Relaxed structures from a DFT study of these cases:
- In on Si's site with added H near the interface of pseudomorphic Si0.75Ge0.25 on Si(001)
- In on Si's site near the interface of pseudomorphic Si0.75Ge0.25 on Si(001)

They can include metastable forms and reference structures, such as a clean host or a free molecule. Learned potentials proposed many of the starting structures, and made any amorphous part.

A periodic cell (Ge30HInSi209, charge -1, net moment 1 μB), relaxed in r2SCAN:
241
Lattice="12.174 0 0 0 12.174 0 0 0 32.9198" pbc="T T T"
Si 7.912 0.598 0.697
Si 11.56 1.854 0.704
Si 3.034 3.031 0.72
Si 6.677 4.286 0.699
Ge 10.34 5.475 0.723
Si 1.826 6.684 0.717
Si 5.466 7.924 0.716
Ge 9.118 9.134 0.722
Ge 0.625 10.307 0.7
Si 4.266 11.564 0.725
Ge 0.011 0.024 2.094
Si 3.656 1.215 2.087
Ge 7.307 2.443 2.089
Si 10.965 3.633 2.112
Si 2.403 4.849 2.067
Si 6.102 6.107 2.063
Si 9.747 7.309 2.126
Si 1.227 8.479 2.115
Si 4.854 9.737 2.095
Si 8.471 10.978 2.094
Ge 4.245 5.495 3.442
Si 7.908 6.71 3.441
Si 1.862 0.609 3.471
Si 5.467 1.797 3.465
Si 9.16 3.03 3.48
Si 0.6 4.275 3.463
Si 11.577 7.894 3.48
Si 3.037 9.134 3.47
Si 6.669 10.352 3.465
Ge 10.305 11.567 3.5
Si 6.086 0.002 4.839
Si 3.609 7.316 4.841
Si 7.294 8.516 4.791
Si 10.971 9.709 4.83
Si 2.464 10.972 4.825
Si 9.719 1.243 4.892
Ge 1.208 2.433 4.867
Ge 4.867 3.625 4.877
Ge 8.53 4.878 4.854
Si 0.001 6.076 4.857
Si 7.887 0.638 6.219
Si 10.38 5.465 6.25
Si 1.82 6.681 6.223
Ge 5.478 7.882 6.2
Ge 9.134 9.079 6.201
Ge 0.618 10.365 6.221
Si 4.26 11.613 6.198
Si 11.534 1.825 6.266
Si 3.029 3.048 6.28
Si 6.705 4.252 6.26
Si 12.17 0.026 7.635
Si 3.654 1.223 7.613
Si 7.303 2.438 7.613
Si 10.959 3.649 7.631
Si 2.427 4.876 7.617
Si 6.081 6.053 7.618
Si 9.722 7.248 7.615
Si 1.207 8.497 7.579
Ge 4.878 9.781 7.592
Ge 8.537 10.975 7.609
Si 1.83 0.629 8.978
Si 5.476 1.852 8.969
Si 9.128 3.027 8.984
Si 0.613 4.265 8.993
Si 4.261 5.447 8.975
Si 7.905 6.647 8.968
Ge 11.554 7.913 8.997
Ge 3.003 9.143 8.992
Si 6.708 10.348 8.987
Si 10.375 11.573 9.015
Si 1.252 2.451 10.347
Si 8.493 4.838 10.338
Ge 6.112 0.018 10.355
Si 9.731 1.21 10.356
Si 4.869 3.648 10.363
Si 0.026 6.074 10.376
Ge 3.657 7.267 10.395
Ge 7.314 8.502 10.366
Si 10.951 9.759 10.402
Si 2.372 10.987 10.36
Ge 11.59 1.796 11.732
Si 3.048 3.063 11.736
Si 6.697 4.248 11.728
Ge 10.322 5.504 11.724
Ge 4.214 11.584 11.741
Si 7.946 0.612 11.761
Si 1.809 6.674 11.781
Si 5.497 7.873 11.777
Si 9.136 9.156 11.768
Si 0.606 10.342 11.758
Si 3.617 1.255 13.12
Si 7.312 2.432 13.092
Si 2.448 4.863 13.134
Si 6.111 6.055 13.124
Si 9.699 7.332 13.127
Si 1.24 8.525 13.111
Si 8.528 10.967 13.139
Si 0.01 12.136 13.15
Ge 10.957 3.654 13.164
Ge 4.868 9.717 13.154
Si 1.837 0.596 14.482
Ge 5.476 1.83 14.511
Si 9.081 3.038 14.491
Si 0.646 4.262 14.512
Si 4.288 5.464 14.484
Si 7.907 6.698 14.508
Ge 11.556 7.942 14.493
Si 3.021 9.109 14.535
Si 6.715 10.364 14.517
Si 10.355 11.551 14.506
Si 8.488 4.84 15.844
Si 3.696 7.276 15.85
Ge 9.721 1.216 15.898
Ge 1.227 2.42 15.906
Si 4.867 3.679 15.907
Ge 0.016 6.076 15.92
Si 7.299 8.537 15.865
Si 10.951 9.764 15.908
Si 2.447 10.976 15.858
Si 6.088 12.153 15.906
Si 10.281 5.418 17.22
Si 1.917 6.695 17.245
Si 5.49 7.918 17.25
Si 9.107 9.144 17.235
Si 0.629 10.398 17.221
Si 7.882 0.598 17.293
Si 11.556 1.833 17.309
Si 3.069 3.055 17.291
Si 6.69 4.274 17.264
Si 4.26 11.558 17.258
Si 9.564 7.234 18.493
Si 1.43 8.613 18.491
Si 0.015 0.003 18.648
Si 3.667 1.212 18.632
Si 7.291 2.445 18.634
Si 6.051 6.088 18.638
Si 4.92 9.751 18.629
Si 8.533 10.957 18.645
Si 10.938 3.659 18.656
Si 2.423 4.866 18.656
In 11.74 7.508 19.707
Si 1.852 0.581 20
Si 5.478 1.83 20.007
Si 9.099 3.087 20.005
Si 0.618 4.193 20.029
Si 4.245 5.464 20.008
Si 7.862 6.704 19.998
Si 3.122 9.137 19.997
Si 6.719 10.367 20.006
Si 10.321 11.682 20.002
H 10.88 8.923 20.601
Si 6.086 0.008 21.371
Si 9.709 1.294 21.381
Si 1.235 2.379 21.371
Si 4.867 3.649 21.374
Si 8.505 4.901 21.37
Si 3.653 7.292 21.368
Si 7.295 8.54 21.369
Si 2.456 10.937 21.356
Si 0.062 5.898 21.536
Si 10.825 10.043 21.585
Si 7.901 0.621 22.744
Si 11.562 1.833 22.739
Si 3.044 3.039 22.738
Si 6.691 4.268 22.737
Si 5.474 7.914 22.734
Si 4.261 11.566 22.735
Si 10.322 5.446 22.778
Si 1.869 6.667 22.782
Si 9.051 9.166 22.82
Si 0.646 10.36 22.762
Si 0 0.012 24.114
Si 3.649 1.216 24.1
Si 7.295 2.442 24.106
Si 10.937 3.633 24.135
Si 2.465 4.853 24.134
Si 6.086 6.09 24.101
Si 9.739 7.307 24.108
Si 1.212 8.505 24.106
Si 4.861 9.739 24.097
Si 8.47 10.991 24.158
Si 1.825 0.622 25.471
Si 5.471 1.827 25.466
Si 9.117 3.022 25.486
Si 0.608 4.263 25.467
Si 4.28 5.469 25.485
Si 7.91 6.695 25.465
Si 11.56 7.913 25.471
Si 3.037 9.133 25.46
Si 6.656 10.358 25.496
Si 10.341 11.568 25.473
Si 6.062 0.009 26.845
Si 9.73 1.208 26.848
Si 1.214 2.443 26.834
Si 4.877 3.646 26.839
Si 8.516 4.864 26.827
Si 12.171 6.086 26.829
Si 3.649 7.305 26.82
Si 7.298 8.52 26.827
Si 10.95 9.74 26.829
Si 2.428 10.96 26.822
Si 7.9 0.6 28.197
Si 11.563 1.83 28.193
Si 3.043 3.049 28.19
Si 6.697 4.254 28.196
Si 10.342 5.473 28.184
Si 1.825 6.701 28.182
Si 5.472 7.91 28.182
Si 9.123 9.131 28.187
Si 0.605 10.351 28.183
Si 4.241 11.571 28.198
Si 0 0.001 29.545
Si 2.433 4.877 29.544
Si 6.074 6.083 29.544
Si 9.729 7.299 29.539
Si 1.217 8.526 29.542
Si 4.866 9.736 29.539
Si 3.642 1.224 29.556
Si 7.299 2.428 29.556
Si 10.952 3.654 29.554
Si 8.513 10.953 29.553
Si 1.82 0.61 30.913
Si 5.47 1.827 30.918
Si 9.124 3.039 30.91
Si 0.612 4.266 30.905
Si 4.253 5.481 30.913
Si 7.899 6.696 30.897
Si 11.559 7.908 30.889
Si 3.048 9.125 30.903
Si 6.684 10.346 30.905
Si 10.347 11.572 30.9
Si 8.492 4.866 32.25
Si 10.95 9.734 32.231
Si 9.741 1.216 32.273
Si 1.214 2.439 32.268
Si 4.853 3.653 32.276
Si 0.015 6.098 32.256
Si 3.646 7.304 32.278
Si 7.271 8.512 32.255
Si 2.469 10.96 32.253
Si 6.082 12.169 32.271

A periodic cell (Ge30HInSi209, charge -2), relaxed in r2SCAN:
241
Lattice="12.174 0 0 0 12.174 0 0 0 32.9198" pbc="T T T"
Si 7.913 0.6 0.697
Si 11.561 1.857 0.704
Si 3.035 3.034 0.72
Si 6.677 4.288 0.7
Ge 10.341 5.478 0.724
Si 1.826 6.686 0.719
Si 5.467 7.926 0.718
Ge 9.119 9.136 0.723
Ge 0.626 10.309 0.701
Si 4.266 11.566 0.726
Ge 0.011 0.027 2.095
Si 3.656 1.217 2.088
Ge 7.307 2.445 2.09
Si 10.965 3.635 2.113
Si 2.403 4.851 2.068
Si 6.102 6.109 2.064
Si 9.746 7.311 2.128
Si 1.227 8.48 2.117
Si 4.854 9.739 2.097
Si 8.471 10.979 2.096
Ge 4.245 5.497 3.443
Si 7.908 6.712 3.442
Si 1.863 0.611 3.472
Si 5.467 1.799 3.466
Si 9.161 3.032 3.481
Si 0.6 4.277 3.464
Si 11.577 7.896 3.482
Si 3.037 9.136 3.472
Si 6.67 10.354 3.466
Ge 10.305 11.569 3.502
Si 6.086 0.003 4.84
Si 3.608 7.318 4.842
Si 7.295 8.517 4.792
Si 10.971 9.71 4.831
Si 2.464 10.974 4.826
Si 9.719 1.245 4.893
Ge 1.208 2.435 4.869
Ge 4.867 3.626 4.877
Ge 8.529 4.879 4.855
Si 0.001 6.078 4.858
Si 7.888 0.64 6.22
Si 1.819 6.683 6.224
Ge 5.478 7.883 6.201
Ge 9.135 9.081 6.203
Ge 0.619 10.367 6.222
Si 4.26 11.615 6.199
Si 11.534 1.827 6.268
Si 3.029 3.049 6.282
Si 6.705 4.253 6.262
Si 10.379 5.466 6.252
Si 12.171 0.028 7.637
Si 3.654 1.224 7.614
Si 7.303 2.439 7.614
Si 10.959 3.651 7.633
Si 2.427 4.877 7.618
Si 6.08 6.054 7.62
Si 9.721 7.249 7.617
Si 1.207 8.498 7.58
Ge 4.878 9.782 7.594
Ge 8.538 10.976 7.611
Si 1.831 0.631 8.979
Si 5.476 1.854 8.97
Si 9.128 3.028 8.985
Si 0.613 4.267 8.994
Si 4.261 5.448 8.976
Si 7.904 6.648 8.97
Ge 11.555 7.915 8.998
Ge 3.003 9.145 8.994
Si 6.708 10.35 8.989
Si 10.376 11.574 9.017
Si 1.252 2.452 10.347
Si 8.492 4.839 10.34
Ge 6.113 0.019 10.356
Si 9.731 1.211 10.356
Si 4.869 3.649 10.363
Si 0.026 6.075 10.377
Ge 3.657 7.267 10.397
Ge 7.314 8.503 10.367
Si 10.951 9.761 10.404
Si 2.372 10.988 10.362
Ge 11.591 1.797 11.733
Si 3.048 3.065 11.738
Si 6.696 4.249 11.73
Ge 10.322 5.505 11.726
Ge 4.215 11.586 11.743
Si 7.947 0.613 11.762
Si 1.809 6.675 11.783
Si 5.497 7.874 11.779
Si 9.137 9.157 11.77
Si 0.606 10.343 11.759
Si 3.617 1.257 13.121
Si 7.313 2.432 13.094
Si 2.447 4.864 13.136
Si 6.11 6.056 13.126
Si 9.699 7.333 13.128
Si 1.24 8.525 13.112
Si 8.529 10.968 13.14
Ge 10.958 3.655 13.165
Ge 4.869 9.718 13.155
Si 0.011 12.136 13.151
Si 1.838 0.597 14.483
Ge 5.477 1.831 14.512
Si 9.082 3.038 14.492
Si 0.647 4.263 14.513
Si 4.287 5.465 14.486
Si 7.907 6.699 14.509
Ge 11.556 7.943 14.494
Si 3.021 9.11 14.536
Si 6.715 10.365 14.519
Si 10.356 11.551 14.507
Si 8.488 4.84 15.844
Ge 9.721 1.216 15.9
Ge 1.227 2.42 15.907
Si 4.867 3.68 15.909
Ge 0.016 6.076 15.922
Si 3.695 7.278 15.853
Si 7.299 8.538 15.867
Si 10.952 9.765 15.91
Si 2.448 10.976 15.859
Si 6.088 12.154 15.908
Si 10.28 5.418 17.221
Si 1.917 6.696 17.249
Si 9.107 9.146 17.236
Si 0.631 10.4 17.223
Si 7.883 0.599 17.294
Si 11.557 1.834 17.312
Si 3.07 3.056 17.293
Si 6.691 4.276 17.265
Si 5.49 7.919 17.251
Si 4.26 11.559 17.26
Si 9.56 7.234 18.492
Si 1.43 8.615 18.494
Si 0.017 0.004 18.649
Si 3.667 1.213 18.634
Si 7.292 2.446 18.635
Si 6.051 6.088 18.639
Si 4.921 9.752 18.63
Si 8.533 10.957 18.646
Si 10.938 3.66 18.657
Si 2.423 4.866 18.658
In 11.737 7.503 19.701
Si 1.853 0.582 20.002
Si 5.479 1.831 20.008
Si 9.1 3.088 20.006
Si 0.619 4.193 20.031
Si 4.245 5.465 20.009
Si 7.861 6.705 19.999
Si 3.124 9.139 19.999
Si 6.72 10.369 20.007
Si 10.322 11.682 20.003
H 10.918 8.924 20.619
Si 6.087 0.009 21.372
Si 9.71 1.294 21.383
Si 1.237 2.379 21.374
Si 4.868 3.65 21.375
Si 8.506 4.902 21.371
Si 3.654 7.293 21.369
Si 7.296 8.541 21.37
Si 2.456 10.939 21.359
Si 0.063 5.899 21.535
Si 10.829 10.049 21.591
Si 7.902 0.623 22.745
Si 11.563 1.835 22.741
Si 3.046 3.041 22.739
Si 6.693 4.269 22.738
Si 5.475 7.916 22.735
Si 4.262 11.569 22.737
Si 10.323 5.448 22.779
Si 1.868 6.671 22.783
Si 9.053 9.166 22.82
Si 0.648 10.367 22.769
Si 0.002 0.017 24.119
Si 3.651 1.218 24.102
Si 7.296 2.444 24.107
Si 10.937 3.635 24.136
Si 2.465 4.855 24.134
Si 6.087 6.091 24.102
Si 9.74 7.309 24.11
Si 1.213 8.508 24.108
Si 4.862 9.741 24.098
Si 8.473 10.992 24.157
Si 1.828 0.626 25.475
Si 5.472 1.83 25.467
Si 9.118 3.024 25.487
Si 0.609 4.266 25.468
Si 4.281 5.472 25.485
Si 7.912 6.697 25.466
Si 11.561 7.916 25.473
Si 3.038 9.136 25.462
Si 6.658 10.36 25.496
Si 10.342 11.571 25.475
Si 6.064 0.011 26.845
Si 9.731 1.21 26.85
Si 1.216 2.447 26.836
Si 4.878 3.648 26.839
Si 8.516 4.866 26.828
Si 12.172 6.088 26.83
Si 3.65 7.307 26.822
Si 7.299 8.522 26.828
Si 10.95 9.742 26.831
Si 2.429 10.963 26.824
Si 7.901 0.603 28.198
Si 11.564 1.833 28.194
Si 3.044 3.052 28.192
Si 6.698 4.257 28.197
Si 10.343 5.476 28.184
Si 1.826 6.703 28.184
Si 5.473 7.912 28.184
Si 9.124 9.133 28.188
Si 0.606 10.354 28.184
Si 4.243 11.573 28.199
Si 0.001 0.004 29.546
Si 2.434 4.879 29.546
Si 6.075 6.085 29.546
Si 9.729 7.301 29.54
Si 1.217 8.528 29.543
Si 4.866 9.738 29.541
Si 3.643 1.227 29.557
Si 7.299 2.43 29.557
Si 10.953 3.656 29.555
Si 8.514 10.955 29.555
Si 1.822 0.613 30.914
Si 5.471 1.829 30.919
Si 9.124 3.041 30.911
Si 0.613 4.269 30.906
Si 4.254 5.483 30.915
Si 7.9 6.698 30.898
Si 11.56 7.91 30.89
Si 3.048 9.128 30.905
Si 6.685 10.348 30.907
Si 10.348 11.574 30.901
Si 10.95 9.735 32.232
Si 9.741 1.219 32.273
Si 1.215 2.441 32.268
Si 4.853 3.655 32.277
Si 8.491 4.868 32.251
Si 0.015 6.099 32.257
Si 3.646 7.306 32.28
Si 7.271 8.514 32.256
Si 2.469 10.962 32.254
Si 6.083 12.171 32.272

A periodic cell (Ge30HInSi209, charge -1, net moment 1 μB), relaxed in r2SCAN:
241
Lattice="12.174 0 0 0 12.174 0 0 0 32.9198" pbc="T T T"
Si 7.914 0.592 0.701
Si 11.562 1.847 0.706
Si 3.035 3.026 0.724
Si 6.679 4.28 0.702
Ge 10.343 5.469 0.725
Si 1.828 6.679 0.719
Si 5.469 7.919 0.72
Ge 9.12 9.127 0.724
Ge 0.627 10.302 0.701
Si 4.268 11.558 0.727
Ge 0.014 0.018 2.097
Si 3.659 1.209 2.09
Ge 7.31 2.437 2.093
Si 10.968 3.627 2.115
Si 2.406 4.845 2.071
Si 6.105 6.102 2.067
Si 9.751 7.303 2.128
Si 1.23 8.474 2.117
Si 4.858 9.733 2.099
Si 8.474 10.971 2.097
Ge 4.249 5.489 3.447
Si 7.912 6.704 3.446
Si 1.865 0.602 3.475
Si 5.471 1.791 3.469
Si 9.163 3.024 3.484
Si 0.603 4.268 3.468
Si 11.581 7.888 3.483
Si 3.041 9.128 3.474
Si 6.673 10.347 3.47
Ge 10.309 11.561 3.504
Si 3.614 7.312 4.847
Si 7.299 8.511 4.797
Si 10.976 9.704 4.835
Si 2.468 10.966 4.831
Si 6.091 12.171 4.846
Si 9.723 1.238 4.897
Ge 1.213 2.428 4.873
Ge 4.872 3.62 4.882
Ge 8.535 4.873 4.86
Si 0.007 6.072 4.862
Si 7.892 0.633 6.227
Si 1.825 6.676 6.229
Ge 5.483 7.878 6.208
Ge 9.139 9.074 6.207
Ge 0.623 10.359 6.228
Si 4.264 11.607 6.205
Si 11.538 1.819 6.271
Si 3.034 3.042 6.287
Si 6.71 4.247 6.266
Si 10.386 5.459 6.256
Si 0.002 0.021 7.642
Si 3.661 1.217 7.621
Si 7.309 2.433 7.621
Si 10.966 3.644 7.638
Si 2.434 4.87 7.625
Si 6.087 6.049 7.625
Si 9.729 7.244 7.622
Si 1.213 8.492 7.587
Ge 4.885 9.777 7.601
Ge 8.543 10.969 7.615
Si 1.836 0.624 8.986
Si 5.482 1.846 8.979
Si 9.135 3.022 8.992
Si 0.62 4.259 9.001
Si 4.268 5.442 8.984
Si 7.912 6.642 8.975
Ge 11.561 7.908 9.005
Ge 3.01 9.137 9.002
Si 6.715 10.345 8.998
Si 10.381 11.567 9.023
Si 8.502 4.835 10.348
Ge 6.121 0.015 10.37
Si 9.738 1.205 10.365
Si 1.258 2.445 10.358
Si 4.875 3.642 10.372
Si 0.034 6.068 10.384
Ge 3.666 7.261 10.406
Ge 7.323 8.498 10.374
Si 10.959 9.755 10.411
Si 2.378 10.982 10.369
Ge 11.596 1.787 11.742
Si 3.055 3.056 11.747
Si 6.703 4.244 11.736
Ge 10.331 5.498 11.733
Si 7.957 0.612 11.777
Si 1.816 6.668 11.791
Si 5.507 7.868 11.787
Si 9.144 9.15 11.778
Si 0.613 10.336 11.769
Ge 4.221 11.577 11.751
Si 3.625 1.247 13.133
Si 7.324 2.436 13.109
Si 2.455 4.857 13.145
Si 6.12 6.05 13.134
Si 9.712 7.328 13.137
Si 1.246 8.518 13.124
Ge 10.963 3.647 13.172
Ge 4.877 9.711 13.163
Si 8.54 10.963 13.151
Si 0.018 12.129 13.162
Si 1.845 0.586 14.497
Ge 5.486 1.823 14.522
Si 9.091 3.049 14.515
Si 0.652 4.252 14.52
Si 4.295 5.463 14.495
Si 7.92 6.69 14.516
Ge 11.564 7.938 14.511
Si 3.03 9.1 14.545
Si 6.723 10.358 14.526
Si 10.366 11.542 14.523
Ge 9.725 1.214 15.904
Ge 1.231 2.412 15.916
Si 4.878 3.675 15.913
Si 8.514 4.857 15.882
Ge 0.02 6.061 15.927
Si 3.691 7.268 15.868
Si 7.313 8.528 15.865
Si 10.967 9.761 15.934
Si 2.451 10.96 15.871
Si 6.099 12.146 15.92
Si 5.506 7.901 17.243
Si 9.111 9.128 17.246
Si 7.896 0.585 17.308
Si 11.556 1.821 17.315
Si 3.08 3.049 17.294
Si 6.701 4.266 17.274
Si 10.306 5.447 17.27
Si 1.904 6.678 17.255
Si 0.656 10.368 17.255
Si 4.268 11.545 17.266
Si 1.387 8.547 18.534
Si 3.681 1.21 18.634
Si 7.306 2.436 18.644
Si 6.065 6.079 18.644
Si 9.637 7.274 18.559
Si 4.954 9.733 18.622
Si 10.947 3.654 18.662
Si 2.428 4.856 18.658
Si 8.563 10.947 18.66
Si 0.019 12.169 18.655
Si 1.85 0.621 19.988
Si 5.489 1.816 20.011
Si 9.116 3.063 20.018
Si 0.611 4.225 20.029
Si 4.252 5.454 20.009
Si 7.882 6.698 19.991
In 11.6 7.938 20.012
Si 3.157 9.082 19.952
Si 6.74 10.351 20.009
Si 10.364 11.599 20.041
H 1.021 10.24 20.425
Si 2.289 10.866 21.259
Si 9.718 1.243 21.373
Si 1.228 2.406 21.372
Si 4.872 3.637 21.375
Si 8.519 4.891 21.37
Si 3.659 7.276 21.376
Si 7.302 8.518 21.377
Si 6.069 12.156 21.37
Si 0.041 5.969 21.467
Si 10.906 9.86 21.503
Si 7.896 0.598 22.738
Si 11.56 1.819 22.741
Si 3.042 3.038 22.74
Si 6.699 4.258 22.733
Si 5.476 7.901 22.734
Si 4.213 11.534 22.702
Si 10.348 5.447 22.763
Si 1.845 6.664 22.765
Si 9.091 9.149 22.776
Si 0.57 10.377 22.841
Si 3.638 1.195 24.083
Si 7.296 2.426 24.098
Si 10.939 3.629 24.123
Si 2.461 4.858 24.127
Si 6.089 6.079 24.102
Si 9.737 7.299 24.096
Si 1.212 8.503 24.113
Si 4.85 9.733 24.085
Si 8.481 10.959 24.131
Si 12.172 0.034 24.162
Si 5.465 1.811 25.45
Si 1.831 0.632 25.491
Si 9.118 3.016 25.477
Si 0.607 4.257 25.462
Si 4.278 5.463 25.481
Si 7.916 6.686 25.46
Si 11.555 7.903 25.467
Si 3.037 9.123 25.462
Si 6.658 10.351 25.475
Si 10.325 11.565 25.479
Si 1.221 2.45 26.845
Si 4.875 3.634 26.83
Si 8.515 4.855 26.824
Si 12.168 6.079 26.827
Si 3.653 7.298 26.822
Si 7.295 8.514 26.816
Si 10.948 9.733 26.824
Si 2.429 10.954 26.823
Si 6.061 12.172 26.834
Si 9.72 1.204 26.85
Si 7.891 0.596 28.197
Si 11.562 1.824 28.191
Si 3.048 3.05 28.198
Si 6.695 4.244 28.191
Si 10.341 5.464 28.184
Si 1.824 6.693 28.18
Si 5.476 7.903 28.181
Si 9.12 9.124 28.181
Si 0.603 10.344 28.18
Si 4.243 11.564 28.196
Si 2.437 4.876 29.549
Si 6.077 6.075 29.542
Si 9.728 7.293 29.536
Si 1.217 8.52 29.54
Si 4.869 9.729 29.538
Si 8.512 10.946 29.549
Si 0 12.169 29.543
Si 3.643 1.218 29.557
Si 7.295 2.423 29.558
Si 10.952 3.646 29.556
Si 1.82 0.604 30.912
Si 5.468 1.821 30.922
Si 9.123 3.031 30.911
Si 0.614 4.26 30.905
Si 4.256 5.478 30.917
Si 7.9 6.688 30.896
Si 11.559 7.902 30.887
Si 3.05 9.12 30.901
Si 6.686 10.34 30.906
Si 10.346 11.565 30.898
Si 10.951 9.728 32.231
Si 9.742 1.209 32.274
Si 1.216 2.433 32.27
Si 4.854 3.649 32.279
Si 8.494 4.86 32.252
Si 0.016 6.093 32.257
Si 3.649 7.301 32.281
Si 7.273 8.506 32.256
Si 2.471 10.954 32.253
Si 6.085 12.164 32.274
